1. Mg2Cd4S4TeSe in Cm: BEEF-vdW (remark: doubtful: it includes the strain energy of another functional's geometry) energy of mixing from MgCd2S2Te and MgCd2S2Se in the P3m1 structure 2.007 meV/atom